Calculated properties

With r²SCAN+rVV10, we obtain for Pm-3m NiAl(110) on P6/mmm CoSn(10-10) an interfacial work of separation of 2.58 J/m2, a smallest cross-interface atomic separation of 2.28 Å and a Φ(NiAl) − Φ(CoSn) of 0.44 eV.
With r²SCAN+rVV10, we obtain for the ZrS$_2$(0001)/V$_2$MoO$_8$(010) interface an interfacial work of separation of 0.27 J/m2, a smallest cross-interface atomic separation of 3.04 Å and an interface dipole barrier of -0.26 eV.
Calculations on Pna21 BiInO3(010) on F-43m ZnTe(110) with r²SCAN+rVV10 yield an interfacial work of separation of 1.00 J/m2, a smallest cross-interface atomic separation of 1.94 Å and an interface dipole barrier of -0.29 eV.
With r²SCAN+rVV10, we obtain for the AlGaN$_2$(100) [wurtzite (11-20)]/HfSiO$_4$(110) interface an interfacial work of separation of 1.28 J/m2, a smallest cross-interface atomic separation of 1.79 Å and an interface dipole barrier of -0.52 eV.
Calculations on Pnma PdSi(011) on P21/m NbSe3(10-2) with r²SCAN+rVV10 yield an interfacial work of separation of 0.79 J/m2, a smallest cross-interface atomic separation of 2.29 Å and a Φ(PdSi) − Φ(NbSe$_3$) of 0.13 eV.
Calculations on Imm2 SrSi6N8(010) on P-1 In4Sn3O12(001) with r²SCAN+rVV10 yield an interfacial work of separation of 2.79 J/m2, a smallest cross-interface atomic separation of 1.65 Å and an interface dipole barrier of 0.65 eV.
Calculations on the CuGaSe$_2$(101)/CuInS$_2$(101) interface, fit 2 with r²SCAN+rVV10 yield an interfacial work of separation of 1.41 J/m2, a min. cross-interface atomic distance of 2.25 Å and an interface dipole potential step of -0.22 eV.
Calculations on the AlGa$_3$N$_4$(010) [wurtzite (11-20)]/InI(010) interface with r²SCAN+rVV10 yield an interfacial work of separation of 0.67 J/m2, a smallest cross-interface atomic separation of 2.26 Å and an interface dipole barrier of 0.53 eV.
Calculations on P42/mnm IrO2(100) on F-43m BeSe(110) with r²SCAN+rVV10 (remark: this method failed a lab check: work of separation) yield an interfacial work of separation of 1.69 J/m2.
Calculations on the AlInP$_2$(001) [zincblende (100)]/CaAl$_4$O$_7$(100) interface with r²SCAN+rVV10 yield an interfacial work of separation of 0.83 J/m2, a smallest cross-interface atomic separation of 2.10 Å and an interface dipole barrier of 1.10 eV.
With r²SCAN+rVV10, we obtain for the LiH(100)/RuS$_2$(100) interface an interfacial work of separation of 0.76 J/m2, a smallest cross-interface atomic separation of 1.71 Å and an interface dipole barrier of -1.28 eV.
Calculations on the Bi$_4$Ge$_3$O$_{12}$(100)/TaON(100) interface with r²SCAN+rVV10 yield an interfacial work of separation of 1.54 J/m2, a smallest cross-interface atomic separation of 1.92 Å and an interface dipole barrier of -0.90 eV.